Calculated properties

| Formula | Space group | Case | lab value | Theory | Remark | Result |
|---|---|---|---|---|---|---|
| Hf-Zr-Ni-Sn compound HfZrNi2Sn2 | R3m, No. 160 | (11-20) slab, 8.5 Å thick layer | - | LDA | - | electron work function 4.36 eV |
| (11-20) Ge4Si3C surface | P3m1, No. 156 | 5.6 Å thick layer | - | LDA | doubtful: it includes the strain energy of another functional's geometry | γ_surf 0.72 J/m² |
| Fe3C (iron carbide) | - | (100) slab, about 8 Å thick, with cobalt in place of the outermost iron | - | PBE | - | magnetic moment per atom 1.40 μB per atom |
| PbBr2 (lead bromide) | Cmce, No. 64 | atomically thin sheet, 2-layer | - | PBE | - | ionization potential 6.89 eV |
| LaRhSi3 (lanthanum rhodium silicide) | I4mm, No. 107 | neutral rhodium-on-silicon antisite (5-fold site), 25-atom supercell, elemental reference states | - | PBEsol | doubtful: a label or description may not fit the structure that was computed | formation energy E_f -0.16 eV |
| ZnTe | F-43m | (110) surface, 10.9 Å film | surface energy = 0.56 J/m² ((110) face, fracture energy, fracture experiments) | PET-OMat-S (machine-learned potential) | - | γ_surf 0.24 J/m² |
| NbO (niobium oxide) | Pm-3m, No. 221 | - | - | PBEsol | - | density of states N(E) averaged over approximately E_F ± 0.4 eV 0.387 states/eV per atom |
| (100) LuNi2B2C surface | I4/mmm, No. 139 | 5.1 Å thick layer | - | AM05 | - | electron work function 3.90 eV |
| TaNbMo2Ir4Si4 | Pm, No. 6 | - | - | RPBE | doubtful: it includes the strain energy of another functional's geometry | E_f -0.63 eV per atom |
| Sn4AsS2Cl | Pm | - | - | rev-vdW-DF2 | - | mean nearest-neighbour (NN) distance of tin for a coordination number of 3 2.717 angstrom |
| In2Ga3P5 | R3m | (11-20) surface, 5.9 Å film | - | PET-OMat-S (machine-learned potential) | - | γ_surf 0.66 J/m² |
| (10-10) hexagonal ReB2 surface | - | 5.0 Å thick layer | - | r2SCAN+D3(BJ)-ATM | - | electron work function 4.58 eV |
| (11-20) NaAgClBr surface | R3m, No. 160 | 8.1 Å thick layer | - | PBEsol | - | ionization potential 5.58 eV |
| BiSbSeTe2 | R3m | sheet, 2 layers | - | PBE+D3 | - | calculated E_g (direct) 0.535 eV |
| AlGa3AsP3 | R3m, No. 160 | neutral gallium-on-phosphorus antisite, 32-atom supercell, elemental reference states | - | PET-OMat-S (machine-learned potential) | - | formation energy E_f 2.58 eV |
| SiC | P6_3/mmc, No. 194 | - | - | revPBE | doubtful | density of states N(E) averaged over approximately E_F ± 0.4 eV 0.088 states/eV per atom |
| (001) rutile GeO2 surface | P4_2/mnm, No. 136 | 10.2 Å thick layer | - | PBE | - | ionization potential 6.97 eV |
| Zn2ZrTiO6 | C2/m | - | - | rigid-ion Morse (force field) | doubtful: the cell and its end members may not have kept one structure | E_mix (ref. ZnZrO3 and ZnTiO3, both C2/m) 7.834 meV per atom |
| Pd-Au compound Pd2Au | Cmcm, No. 63 | (001) slab, 5.9 Å thick layer | - | PBEsol | - | average nearest-neighbor distance 2.746 angstrom; slab thickness between the outermost nuclei 4.043 angstrom; shortest interatomic distance d_min 2.726 angstrom |
| YAlO3 (yttrium aluminum oxide) | R-3c, No. 167 | - | YAlO3 (perovskite, Pnma): formation enthalpy = -1813.4 kJ/mol (298 K) | revPBE | - | E_f -3.08 eV per atom |
| CoNiTi2O6 (cobalt nickel titanium oxide) | R3, No. 146 | aluminum dopant on a cobalt site, sublattice concentration 1/4 | - | r²SCAN | doubtful: it includes the strain energy of another functional's geometry | substitution energy -3.66 eV |
| FeSe (iron selenide) | P6_3/mmc, No. 194 | (11-20) slab, 7.4 Å thick layer | - | MACE-MPA-0 (machine-learned potential) | - | γ_surf 0.19 J/m² |
| MgCdSe2 | I-42d | - | - | RPBE | doubtful: it includes the strain energy of another functional's geometry | E_f -0.90 eV per atom |
| rock-salt MgSe | Fm-3m | As substituting for Se, 1 in 16 | undoped MgSe (zincblende, F-43m): band gap = 4.0 eV | LAK | - | calculated largest eigenvalue gap in the neighborhood of the Fermi level 2.256 eV; calculated HOMO-LUMO gap 0.000 eV |